Calculated properties

Q: What does r²SCAN+D3(BJ) give for Zr₃SiS₈ (P3̄m1)?
A: The single-crystal elastic constant C33 is 33.41 GPa, the single-crystal elastic constant C44 is 8.92 GPa, the alloy formation enthalpy from the P3̄m1 parent compounds SiS₂ and ZrS₂ is 97.43 meV per atom and the polycrystalline Poisson's ratio ν (Hill average) is 0.239.

Q: What does PBEsol give for Y2IrGa3 (P63/mmc)?
A: The single-crystal elastic constant C33 is 247.6 GPa, the single-crystal elastic constant C44 is 89.31 GPa, the polycrystalline Poisson's ratio ν (Hill average) is 0.236, the longitudinal sound velocity v_l (polycrystalline) is 4.919 km s⁻¹, the speed of sound (shear waves, polycrystal) is 2.891 km s⁻¹ and the elastic-constant Debye temperature T_D is 362.9 K.

Task: estimate the HISS result for ZrCuGe (I4/mmm).
Answer: single-crystal elastic constant C33 274.9 GPa, single-crystal elastic constant C44 81.82 GPa and polycrystalline Poisson's ratio ν (Hill average) 0.227

Q: What does LDA give for CrSeBr (P3m1)?
A: The single-crystal elastic constant C33 is 31.15 GPa, the single-crystal elastic constant C44 is 9.08 GPa, the max. atomic spin moment m_s is 2.851 Bohr magnetons, the magneto-crystalline anisotropy energy per atom (positive values indicate an easy axis) is 0.000 meV per atom, the magnetocrystalline anisotropy energy density (positive for an easy axis) is 0.003 MJ/m³ and the orbital part of the moment on the most strongly magnetic element is 0.010 Bohr magnetons.

Task: estimate the PBEsol result for CaLa₃Te₄ (P6₃/mmc).
Answer: single-crystal elastic constant C33 75.97 GPa, single-crystal elastic constant C44 34.61 GPa and polycrystalline Poisson's ratio ν (Hill average) 0.333

Q: What does HSE06 give for La4PSe3 (I4/mmm)?
A: The single-crystal elastic constant C33 is 178.3 GPa, the single-crystal elastic constant C44 is 25.73 GPa, the polycrystalline Poisson's ratio ν (Hill average) is 0.267, the longitudinal sound velocity v_l (polycrystalline) is 4.624 km s⁻¹, the speed of sound (shear waves, polycrystal) is 2.608 km s⁻¹ and the elastic-constant Debye temperature T_D is 284.8 K.

Q: What does PBEsol give for TaMo₇ (R3̄m)?
A: The single-crystal elastic constant C33 is 419.1 GPa, the single-crystal elastic constant C44 is 143.4 GPa, the polycrystalline Poisson's ratio ν (Hill average) is 0.299, the longitudinal sound velocity v_l (polycrystalline) is 6.231 km s⁻¹, the speed of sound (shear waves, polycrystal) is 3.336 km s⁻¹ and the elastic-constant Debye temperature T_D is 444.2 K.

Q: What does r2SCAN give for Sc₃PdGa₂ (P4/mmm)?
A: The single-crystal elastic constant C33 is 121.3 GPa, the single-crystal elastic constant C44 is 61.26 GPa, the polycrystalline Poisson's ratio ν (Hill average) is 0.308, the longitudinal sound velocity v_l (polycrystalline) is 5.124 km s⁻¹, the speed of sound (shear waves, polycrystal) is 2.701 km s⁻¹ and the elastic-constant Debye temperature T_D is 340.5 K.